First-principles data

HSE06 run on LuRhGe (Pnma), r2SCAN structure, axes b < a < c finished: areal ballistic conductance for transport normal to the (001) plane = 0.237 ×10¹⁵ S/m², areal ballistic conductance for transport normal to the (100) plane = 0.233 ×10¹⁵ S/m², areal ballistic conductance for transport normal to the (010) plane = 0.324 ×10¹⁵ S/m², areal ballistic conductance for transport normal to the (110) plane = 0.301 ×10¹⁵ S/m², areal ballistic conductance for transport normal to the (101) plane = 0.254 ×10¹⁵ S/m², areal ballistic conductance for transport normal to the (011) plane = 0.320 ×10¹⁵ S/m²
HSE06 run on Ni3Si (Pm-3m), r2SCAN structure finished: areal ballistic conductance for transport normal to the (001) plane = 0.221 ×10¹⁵ S/m², areal ballistic conductance for transport normal to the (110) plane = 0.233 ×10¹⁵ S/m², areal ballistic conductance for transport normal to the (111) plane = 0.233 ×10¹⁵ S/m²
PBEsol run on CaNi2Si2 (I4/mmm), r2SCAN structure finished: areal ballistic conductance for transport normal to the (001) plane = 0.654 ×10¹⁵ S/m², areal ballistic conductance for transport normal to the (100) plane = 0.833 ×10¹⁵ S/m², areal ballistic conductance for transport normal to the (110) plane = 0.801 ×10¹⁵ S/m², areal ballistic conductance for transport normal to the (101) plane = 0.832 ×10¹⁵ S/m², areal ballistic conductance for transport normal to the (111) plane = 0.813 ×10¹⁵ S/m²
LAK run on fluorite-type ScH2 (Fm-3m), after r2SCAN structural relaxation finished: areal ballistic conductance for transport normal to the (001) plane = 0.544 ×10¹⁵ S/m², areal ballistic conductance for transport normal to the (110) plane = 0.587 ×10¹⁵ S/m², areal ballistic conductance for transport normal to the (111) plane = 0.621 ×10¹⁵ S/m²
PBEsol run on Zr3Cu4Si2 (P-62m), r2SCAN structure finished: areal ballistic conductance for transport normal to the (0001) plane = 0.226 ×10¹⁵ S/m², areal ballistic conductance for transport normal to the (10-10) plane = 0.226 ×10¹⁵ S/m², areal ballistic conductance for transport normal to the (11-20) plane = 0.224 ×10¹⁵ S/m², areal ballistic conductance for transport normal to the (10-11) plane = 0.238 ×10¹⁵ S/m²
r2SCAN + spin-orbit coupling run on BaZnSi (P6_3/mmc), after r2SCAN structural relaxation finished: areal ballistic conductance for transport normal to the (0001) plane = 0.0774 ×10¹⁵ S/m², areal ballistic conductance for transport normal to the (10-10) plane = 0.152 ×10¹⁵ S/m², areal ballistic conductance for transport normal to the (11-20) plane = 0.152 ×10¹⁵ S/m², areal ballistic conductance for transport normal to the (10-11) plane = 0.146 ×10¹⁵ S/m²
r2SCAN run on LuPtAl (Pnma), r2SCAN-relaxed structure, b < a < c finished: areal ballistic conductance for transport normal to the (001) plane = 0.311 ×10¹⁵ S/m², areal ballistic conductance for transport normal to the (100) plane = 0.415 ×10¹⁵ S/m², areal ballistic conductance for transport normal to the (010) plane = 0.437 ×10¹⁵ S/m², areal ballistic conductance for transport normal to the (110) plane = 0.448 ×10¹⁵ S/m², areal ballistic conductance for transport normal to the (101) plane = 0.406 ×10¹⁵ S/m², areal ballistic conductance for transport normal to the (011) plane = 0.418 ×10¹⁵ S/m²
LAK run on V2H (I4_1/amd), after r2SCAN structural relaxation finished: areal ballistic conductance for transport normal to the (001) plane = 0.803 ×10¹⁵ S/m², areal ballistic conductance for transport normal to the (100) plane = 1.04 ×10¹⁵ S/m², areal ballistic conductance for transport normal to the (110) plane = 1.00 ×10¹⁵ S/m², areal ballistic conductance for transport normal to the (101) plane = 0.938 ×10¹⁵ S/m², areal ballistic conductance for transport normal to the (111) plane = 0.968 ×10¹⁵ S/m²
LAK run on La3Nb2N6 (I4/mmm), after r2SCAN structural relaxation finished: areal ballistic conductance for transport normal to the (001) plane = 0.0316 ×10¹⁵ S/m², areal ballistic conductance for transport normal to the (100) plane = 0.245 ×10¹⁵ S/m², areal ballistic conductance for transport normal to the (110) plane = 0.262 ×10¹⁵ S/m², areal ballistic conductance for transport normal to the (101) plane = 0.240 ×10¹⁵ S/m², areal ballistic conductance for transport normal to the (111) plane = 0.259 ×10¹⁵ S/m²
r2SCAN + spin-orbit coupling run on B2 IrAl (Pm-3m), r2SCAN structure finished: areal ballistic conductance for transport normal to the (001) plane = 0.306 ×10¹⁵ S/m², areal ballistic conductance for transport normal to the (110) plane = 0.291 ×10¹⁵ S/m², areal ballistic conductance for transport normal to the (111) plane = 0.293 ×10¹⁵ S/m²
r2SCAN + spin-orbit coupling run on Hf3Cu4Ge2 (P-62m), after r2SCAN structural relaxation finished: areal ballistic conductance for transport normal to the (0001) plane = 0.222 ×10¹⁵ S/m², areal ballistic conductance for transport normal to the (10-10) plane = 0.248 ×10¹⁵ S/m², areal ballistic conductance for transport normal to the (11-20) plane = 0.244 ×10¹⁵ S/m², areal ballistic conductance for transport normal to the (10-11) plane = 0.252 ×10¹⁵ S/m²
r2SCAN + spin-orbit coupling run on Heusler Ni2HfAl (Fm-3m) (remark: not checked against measurements) finished: areal ballistic conductance for transport normal to the (001) plane = 0.664 ×10¹⁵ S/m², areal ballistic conductance for transport normal to the (110) plane = 0.762 ×10¹⁵ S/m², areal ballistic conductance for transport normal to the (111) plane = 0.821 ×10¹⁵ S/m², ⟨G/A⟩ in the ballistic limit, averaged over all plane normals = 0.761 ×10¹⁵ S/m²
RPBE run on CaZn2Al2 (I4/mmm) (remark: not checked against measurements) finished: areal ballistic conductance for transport normal to the (001) plane = 0.556 ×10¹⁵ S/m², areal ballistic conductance for transport normal to the (100) plane = 0.620 ×10¹⁵ S/m², areal ballistic conductance for transport normal to the (110) plane = 0.624 ×10¹⁵ S/m², areal ballistic conductance for transport normal to the (101) plane = 0.646 ×10¹⁵ S/m², areal ballistic conductance for transport normal to the (111) plane = 0.632 ×10¹⁵ S/m², ⟨G/A⟩ in the ballistic limit, averaged over all plane normals = 0.627 ×10¹⁵ S/m²
r2SCAN + spin-orbit coupling run on Sc2RuIn (P4/mmm) (remark: not checked against measurements) finished: areal ballistic conductance for transport normal to the (001) plane = 0.473 ×10¹⁵ S/m², areal ballistic conductance for transport normal to the (100) plane = 0.304 ×10¹⁵ S/m², areal ballistic conductance for transport normal to the (110) plane = 0.341 ×10¹⁵ S/m², areal ballistic conductance for transport normal to the (101) plane = 0.378 ×10¹⁵ S/m², areal ballistic conductance for transport normal to the (111) plane = 0.380 ×10¹⁵ S/m², ⟨G/A⟩ in the ballistic limit, averaged over all plane normals = 0.410 ×10¹⁵ S/m²
r2SCAN run on LaIr3B2 (P6/mmm), after r2SCAN structural relaxation finished: areal ballistic conductance for transport normal to the (0001) plane = 0.555 ×10¹⁵ S/m², areal ballistic conductance for transport normal to the (10-10) plane = 0.351 ×10¹⁵ S/m², areal ballistic conductance for transport normal to the (11-20) plane = 0.351 ×10¹⁵ S/m², areal ballistic conductance for transport normal to the (10-11) plane = 0.513 ×10¹⁵ S/m²
r2SCAN run on LuPtSi (Pnma), r2SCAN-relaxed structure, b < a < c finished: areal ballistic conductance for transport normal to the (001) plane = 0.338 ×10¹⁵ S/m², areal ballistic conductance for transport normal to the (100) plane = 0.373 ×10¹⁵ S/m², areal ballistic conductance for transport normal to the (010) plane = 0.599 ×10¹⁵ S/m², areal ballistic conductance for transport normal to the (110) plane = 0.539 ×10¹⁵ S/m², areal ballistic conductance for transport normal to the (101) plane = 0.356 ×10¹⁵ S/m², areal ballistic conductance for transport normal to the (011) plane = 0.555 ×10¹⁵ S/m²
PBEsol run on Sr3Al2Ge2 (Immm), r2SCAN-relaxed structure, a < b < c finished: areal ballistic conductance for transport normal to the (111) plane = 0.232 ×10¹⁵ S/m²
PBEsol run on PtSn4 (Ccce), r2SCAN structure, axes c < a < b finished: areal ballistic conductance for transport normal to the (001) plane = 0.341 ×10¹⁵ S/m², areal ballistic conductance for transport normal to the (100) plane = 0.323 ×10¹⁵ S/m², areal ballistic conductance for transport normal to the (010) plane = 0.312 ×10¹⁵ S/m², areal ballistic conductance for transport normal to the (110) plane = 0.328 ×10¹⁵ S/m², areal ballistic conductance for transport normal to the (101) plane = 0.338 ×10¹⁵ S/m², areal ballistic conductance for transport normal to the (011) plane = 0.349 ×10¹⁵ S/m²
PBEsol run on Sc5Pd4Si6 (Immm), r2SCAN-relaxed structure, a < b < c finished: areal ballistic conductance for transport normal to the (111) plane = 0.258 ×10¹⁵ S/m²
r2SCAN run on SrCo2Al9 (P6/mmm), after r2SCAN structural relaxation finished: areal ballistic conductance for transport normal to the (0001) plane = 0.269 ×10¹⁵ S/m², areal ballistic conductance for transport normal to the (10-10) plane = 0.186 ×10¹⁵ S/m², areal ballistic conductance for transport normal to the (11-20) plane = 0.182 ×10¹⁵ S/m², areal ballistic conductance for transport normal to the (10-11) plane = 0.262 ×10¹⁵ S/m²
r2SCAN + spin-orbit coupling run on BaSn5 (P6/mmm), after r2SCAN structural relaxation finished: areal ballistic conductance for transport normal to the (0001) plane = 0.226 ×10¹⁵ S/m², areal ballistic conductance for transport normal to the (10-10) plane = 0.641 ×10¹⁵ S/m², areal ballistic conductance for transport normal to the (11-20) plane = 0.653 ×10¹⁵ S/m², areal ballistic conductance for transport normal to the (10-11) plane = 0.561 ×10¹⁵ S/m²
HSE06 run on LiAg2Ge (Fm-3m), after r2SCAN structural relaxation finished: areal ballistic conductance for transport normal to the (001) plane = 0.647 ×10¹⁵ S/m², areal ballistic conductance for transport normal to the (110) plane = 0.639 ×10¹⁵ S/m², areal ballistic conductance for transport normal to the (111) plane = 0.646 ×10¹⁵ S/m²
r2SCAN run on half-Heusler MgPtSb, after r2SCAN structural relaxation finished: areal ballistic conductance for transport normal to the (001) plane = 0.653 ×10¹⁵ S/m², areal ballistic conductance for transport normal to the (110) plane = 0.637 ×10¹⁵ S/m², areal ballistic conductance for transport normal to the (111) plane = 0.667 ×10¹⁵ S/m²
PBEsol run on RhSi (Pnma) (remark: not checked against measurements) finished: areal ballistic conductance for transport normal to the (001) plane = 0.235 ×10¹⁵ S/m², areal ballistic conductance for transport normal to the (100) plane = 0.115 ×10¹⁵ S/m², areal ballistic conductance for transport normal to the (010) plane = 0.345 ×10¹⁵ S/m², areal ballistic conductance for transport normal to the (110) plane = 0.305 ×10¹⁵ S/m², areal ballistic conductance for transport normal to the (101) plane = 0.176 ×10¹⁵ S/m², areal ballistic conductance for transport normal to the (011) plane = 0.331 ×10¹⁵ S/m²